gas-phase dissociative electron attachment e⁻ + Cu(hfac)2 → Cu(hfac)⁻ + hfac, hfac: hexafluoroacetylacetonato | r²SCAN-D4//ωB97X-D3(BJ) (remark: not checked against measurements) | thermochemical threshold energy at 0 K: 1.92 eV
dissociation of adsorbed SiCl$_{2}$I$_{2}$ to adsorbed SiClI$_{2}$ and Cl on Sc/Si-terminated ScSi(010) (unit cell with c < a < b) | harmonic transition-state theory on RPBE//rev-vdW-DF2 (remark: a lower path, on which other bonds change too, may exist; it probably has a faster way to split; only an estimate, as no saddle converged; a reactant or product has no intact minimum) | log10 of the backward rate constant in s⁻¹ (300 °C, per site at unit coverages): -16.3
hydroxylated MgO(111), 13.1 bridging OH/nm², reaction O-Mg(C5H5)* + O3 → O-Mg(C5H5O3)* (oxidant's insertion; following O-H* + MgCp2 → O-Mg(C5H5)* + CpH; the grafted Mg is bonded to one O and two OH of the surface), 0.91 nm² cell | rev-vdW-DF2//r²SCAN+rVV10 (remark: not checked against measurements; an electron probably moves on adsorption; its electronic state is in doubt; the surface has already gained unpaired spins) | adsorption energy before reaction (negative if bound): -0.72 eV
Re in #194, cleavage along the (0001) plane, cut between atomic planes 2.23 Å apart | r2SCAN meta-GGA (remark: in r2SCAN the structure is unstable, or nearly so, even before it's strained) | rigid separation energy (at a rigid opening of 1.05 Å): 3.704 J/m² | rigid separation energy (at a rigid opening of 1.4 Å): 4.625 J/m² | rigid separation energy (at a rigid opening of 1.9 Å): 5.412 J/m² | rigid separation energy (at a rigid opening of 2.6 Å): 5.903 J/m² | rigid separation energy (at a rigid opening of 3.6 Å): 6.100 J/m² | rigid separation energy (rigidly separated, far apart): 6.156 J/m²
m-HfO$_{2}$, hafnium-site bismuth, charge 0, spin 1/2, about C1 symmetry, nucleus: O with 2 Hf at 2.03 to 2.11 Å and 1 Bi at 2.13 Å, 2.13 Å from the atom with the most spin | PBEsol on HSE06 geometries (remark: this charge is never the stable one) | isotropic ¹⁷O hyperfine coupling a: -36.3 MHz | axial ¹⁷O hyperfine coupling b (A∥ = a + 2b): -15.9 MHz | quadrupole coupling eQVzz/h of ¹⁷O: -3.67 MHz | net spin on the atom (in its Voronoi cell): 0.099 electrons
beta-Ga$_{2}$O$_{3}$, gallium-site palladium, charge -1, spin 1, on the Ga site with 6 O at a mean 2.00 Å, about Cs symmetry, nucleus: Pd with 6 O at 2.12 to 2.24 Å, part of the defect and with the most spin | HSE06 hybrid DFT (remark: transition-metal guests' couplings missed their lab check; the orbital term is left out, and may be large) | principal ¹⁰⁵Pd hyperfine value (smallest in size): 95.5 MHz | principal ¹⁰⁵Pd hyperfine value (middle in size): 101 MHz | principal ¹⁰⁵Pd hyperfine value (largest in size): 109 MHz | core-polarization part of the isotropic ¹⁰⁵Pd hyperfine coupling: 26.1 MHz
amorphous In-Ga-Zn oxide (In:Ga:Zn = 2:3:1), Ga atom (bonded to 4 O; 3.10 Å from the defect) at interstitial H (charge +1; as a hydroxyl; nearest metals In at 2.5 Å, In at 2.6 Å, In at 2.8 Å, In at 2.9 Å and Ga at 3.1 Å) | HSE06 on r²SCAN geometries (remark: such values missed their lab check; a learned potential made the glass) | quadrupole coupling C_Q of ⁷¹Ga: 16.2 MHz
the reaction SiH3Cl* → SiH2Cl* + H* on Co/Si-terminated CoSi(100) precovered with 13.7 Si per nm², 1.17 nm² cell | rev-vdW-DF2 (remark: this method missed its lab check on clean surfaces' barriers; it binds differently on the clean surface) | energy of the transition state less that on the clean surface, both relative to the gas: 1.40 eV
uncovered (100) face of Si$_{0.5}$Ge$_{0.5}$, reconstructed into asymmetric dimers with primitive (2×2) periodicity, Si atom (bonded to 3 C and N; one of 2 alike) of intact adsorbed SiMe3(NHSiMe3), coverage 0.82 per nm² | PBEsol ΔSCF on r²SCAN+rVV10 geometries (remark: its lab check passed, but had no case like this; one random arrangement of the alloy) | core-level Si 2p3/2 binding energy (from the vacuum level of the adsorbate-free surface, calibrated to one measured line): 106.40 eV | core-level Si 2p3/2 binding-energy shift (relative to the substrate's own line): 2.11 eV
H diffusion along the (21-31) twin boundary in hcp Ru | RPBE (remark: the same calculation in r2SCAN missed its lab check) | migration barrier of the interstitial H (along [-12-1-3]): 0.16 eV | migration barrier of the interstitial H (in the plane, perpendicular to [-12-1-3]): 0.63 eV
gallium nitride GaN, defect pair of gallium-site zinc and a fluorine interstitial defect, in its lowest form at each charge | DD-r²SCAN (remark: the pair may not be bound; not checked against measurements) | relaxation volume (charge -2, Fermi level at the valence band top): 10.8 Å³ | relaxation volume (charge -2, Fermi level at the conduction band bottom): -1.3 Å³ | slope of the formation energy with tensile biaxial strain in the (001) plane (charge -2, Fermi level at the valence band top): -168 meV/% | slope of the formation energy with tensile strain under uniaxial stress along [100] (charge -2, Fermi level at the valence band top, minimum over orientations): -64 meV/% | slope of the formation energy with tensile strain under uniaxial stress along [100] (charge -2, Fermi level at the valence band top, maximum over orientations): -53 meV/%
reaction Ir(C2H4)2(Cp)* → Ir(cyclo[CCHCHCHCH])(C2H4)2* + H* on Ir(211) | rev-vdW-DF2 (remark: this method puts whole depositions too far uphill; an adsorbate's ring lies on the surface, and has nearly left its metal) | reaction energy (each species adsorbed separately): -0.74 eV
amorphous In-Ga oxide (In:Ga = 1:5), O atom (bonded to 1 In and 2 Ga; 3.28 Å from the defect) at interstitial H (charge -1; as a hydroxyl; nearest metals Ga at 2.6 Å, Ga at 2.6 Å, Ga at 2.7 Å, Ga at 2.8 Å and Ga at 3.0 Å) | r2SCAN meta-GGA (remark: not checked against measurements; a learned potential made the glass; metals trap two of the electrons, and in HSE06 such forms are almost never as stable as charge +1; includes a lasting rearrangement of the glass; without the cell's charged background, about 0.2 eV higher per unit of positive charge; with the core hole its sign may differ) | initial-state O 1s binding-energy shift (relative to its element's mean in the defect-free film): -0.27 eV | initial-state O 1s binding-energy shift (relative to the same atom without the defect): 0.11 eV
amorphous InGaZnO4, O atom (bonded to 1 In and 3 Zn; 2.32 Å from the defect) at an O vacancy with one H 2.7 Å away (charge -1; as H on metal; the missing O was bonded to 1 In and 3 Zn; the metals nearest to the vacant site are In at 1.4 Å, Zn at 2.2 Å, Zn at 2.4 Å, Zn at 3.0 Å and In at 3.2 Å) | r2SCAN meta-GGA (remark: such values missed their lab check; a learned potential made the glass; metals trap two of the electrons, and in HSE06 such forms are almost never as stable as charge +1; includes a lasting rearrangement of the glass) | quadrupole coupling C_Q of ¹⁷O: -2.53 MHz | field-gradient asymmetry η: 0.85
chlorine interstitial (Cl_i) in amorphous Ga-Zn oxide with Ga:Zn = 1:5, at a site where it rests at charge -1 as a chloride ion, with Cl bonded to Zn at 2.33 Å, Zn at 2.54 Å, Zn at 2.66 Å, Zn at 2.82 Å, Fermi level at the conduction band minimum, against ½Cl2 | HISS (remark: a learned potential made the glass; not checked against measurements; one site in one model; includes a lasting rearrangement of the glass) | formation energy (charge -1): -1.57 eV
the reaction Al(CH3CH(CH2)CH3)2I* → Al(CH3CH(CH2)CH3)I* + CH3CH(CH2)CH3* on Al/Cu-terminated θ-CuAl2(101) | r²SCAN+rVV10//rev-vdW-DF2 (remark: this method puts whole depositions too far uphill) | reaction energy (each species adsorbed separately): -0.30 eV
pristine ($\bar{1}$11) facet of m-ZrO$_{2}$, Cl atom (bonded to 2 Zr of the surface) of reacted GeCl4 (split into Cl3Ge (on O and Zr) and Cl (on Zr)), coverage 0.75 per nm² | r²SCAN on r²SCAN+rVV10 geometries (remark: other products may be lower) | Bader charge of Cl (ground state): -0.72 e | Bader charge of Cl (with the core hole, counting its charge): 0.00 e | adsorbate's gain of Bader electrons with the core hole (which overstates the charge transfer): 0.23
gas-phase dissociative electron attachment e⁻ + La(SiMe3)Cl2 → La(SiMe3)Cl + Cl⁻ | B2GP-PLYP-D3(BJ)//ωB97X-D3(BJ) (remark: not checked against measurements) | thermochemical threshold energy at 0 K: 1.93 eV
sublimation Yb2(dme)2(C3HF6O)6(s) → Yb2(dme)2(C3HF6O)6(g) (C3HF6O has SMILES [O-]C(C(F)(F)F)C(F)(F)F), molecular crystal, space group P21/c, 2 formula units per primitive cell, an ordered model of a disordered crystal | r²SCAN-D4//rev-vdW-DF2 (remark: the same calculation in rev-vdW-DF2 missed its lab check on differences between like compounds) | static sublimation energy (no vibrations): 169.1 kJ/mol | sublimation enthalpy at 298 K (estimated as the static energy minus 2RT): 164.2 kJ/mol | D4 dispersion part of the static sublimation energy: 101.7 kJ/mol
diffusion of the pair of substitutional Sb and a vacancy on Si sites along the Σ5 (310)[001] symmetric tilt grain boundary in fluorite CoSi2 | r2SCAN meta-GGA (remark: not checked against measurements) | segregation energy from the same defect in bulk CoSi2 (negative if bound): -2.44 eV
a shorted capacitor of polar (Pca21) Hf0.5Zr0.5O2 (001) between Ti-ended TiN(111) electrodes, 8 cation planes thick, ordered alloy, rock-salt TiN strained to fit the film, single domain, polarization counted from cubic fluorite, with Ge in place of all the outermost cations at its top interface, polarized away from the top interface, planes counted from the interface that the polarization points away from | r²SCAN+rVV10 (remark: not checked against measurements; an interface reacted; the film became distorted at an interface) | density of states at the Fermi level in cation plane 1: 0.042 per eV per cation | density of states at the Fermi level in cation plane 2: 0.0054 per eV per cation | density of states at the Fermi level in cation plane 3: 0.00056 per eV per cation | density of states at the Fermi level in cation plane 4: 5.6e-05 per eV per cation | density of states at the Fermi level in cation plane 5: 0.00028 per eV per cation | density of states at the Fermi level in cation plane 6: 0.0053 per eV per cation
bare α-quartz SiO2(0001), closed by siloxane bridges, surface O atom (bonded to 2 Si, and to Al of the adsorbate; 0.1 Å above the adsorbate-free surface's top heavy atom) beside intact adsorbed AlMe2(OiPr), coverage 0.70 per nm² | HSE06 ΔSCF on r²SCAN+rVV10 geometries (remark: its lab check passed, but had no case like this) | core-level O 1s binding energy (from the vacuum level of the adsorbate-free surface, calibrated to one measured line): 539.01 eV | core-level O 1s binding-energy shift (relative to the substrate's own line): 0.71 eV
amorphous In-Zn oxide (In:Zn = 1:2), O atom (bonded to 2 In and 3 Zn; to 2 In and 2 Zn without the defect; 3.61 Å from the defect) at an O vacancy holding two H (charge 0; as two H on metals; the missing O was bonded to 1 In and 3 Zn; nearest metals Zn at 1.9 Å, Zn at 2.0 Å, In at 2.1 Å, Zn at 2.7 Å and Zn at 2.9 Å) | LAK on r²SCAN geometries (remark: such values missed their lab check; a learned potential made the glass) | quadrupole coupling C_Q of ¹⁷O: -1.98 MHz
an adlayer of C2H5 on Al-terminated NiAl(100), 1.0 nm² cell | rev-vdW-DF2 (remark: not checked against measurements; a forced packing, past saturation) | mean formation energy per adsorbate (10.0 per nm², against CH4(g) and H2(g)): 1.42 eV | mean formation energy per adsorbate (12.1 per nm², against CH4(g) and H2(g)): 2.33 eV
amorphous Ni72Al18O10, melt-quenched, begun with parallel moments, atoms at rest | PBEsol + Kubo-Greenwood (remark: this method missed its lab check on glasses; its elements have begun to separate, so it may depend on the cell's size; a learned potential made the glass) | residual resistivity of one spin channel alone (spin parallel to the starting moments): 210 μΩ cm | residual resistivity of one spin channel alone (spin antiparallel to the starting moments): 220 μΩ cm
the third transition state in the aqueous cleavage of the Ti-O bond of Ti(OH)3-OSi(OH)3 (a cluster model of a silicate of Ti) by H3PO4, 3 further explicit waters, etchant at 1 mol/L, a path on which the metal first binds the new group; at this point: H transfer | ωB97M-V/SMD//B3LYP-D4 | Ti-O Wiberg bond order (bond to the leaving group): 0.49 | intrinsic atomic orbital charge on the central Ti: 1.48 e | intrinsic atomic orbital charge on the leaving O: -0.89 e
RuCl4* dissociation to RuCl3* + Cl* on the Ru/Si termination of CsCl-type RuSi(110), Cl-precovered at 6.2 nm⁻², A = 0.97 nm² | optB88-vdW//rev-vdW-DF2 (remark: the same calculation in rev-vdW-DF2 missed its lab check on clean surfaces' barriers; the saddle has no imaginary mode on a rigid slab; the surface itself rearranges; the layer rearranges into a higher form than its reference, and a lower one may exist; the search may have missed a lower arrangement of the layer; any barrier to entering the layer is left out) | energy of the transition state relative to the gas-phase reactant: -2.14 eV
6-atom Nb nucleus on a substrate-free MoS$_{2}$ monolayer with one S vacancy for every 16 top S sites, lowest form found, unreacted with the surface | DFT (PBEsol) (remark: the same calculation in r2SCAN+rVV10 missed its lab check; rests on an intact structure that is metastable against reacting with the surface; the program warned about an electronic state) | binding energy per atom against free atoms (positive if bound): 5.96 eV
interstitial Nb inside the layer in free-standing monolayer 2H-WSe2 | dielectric-dependent range-separated hybrid r²SCAN | highest stable charge: 1 e | lowest stable charge: -1 e
ZrSi2 in Cmcm, Ir migration by the vacancy mechanism, on Zr's site, paired with a vacancy of Zr, axes c < a < b, rich limits set by the pure elements or spontaneous vacancies, ignoring other compounds | optB86b-vdW on r²SCAN geometries (remark: the same calculation in r2SCAN missed its lab check; an upper bound; diffusion in real samples may be far faster) | activation energy of diffusion with equilibrium vacancies (Zr-rich): 6.99 eV | activation energy of diffusion with equilibrium vacancies (Si-rich): 4.98 eV
Mo in #229, substitutional bismuth impurity | RPBE on r²SCAN geometries (remark: not checked against measurements) | solution energy (against bulk Bi): 2.40 eV
substitutional nitrogen (N_O) near the interface in an amorphous Al$_{2}$O$_{3}$-on-InGa$_{3}$Zn$_{2}$O$_{8}$ stack, both layers amorphous, 1.8 Å into the amorphous Al2O3 from interface 1, at a site bonded to 2 Al + 1 Ga | TASK (remark: one site in one model; one charge is only metastable; the glass itself may hold the carrier; includes a wider rearrangement of the stack; not converged with the cell's size; the same calculation in HSE06 missed its lab check) | transition level above valence band of amorphous InGa3Zn2O8 (+3/+2): 0.04 eV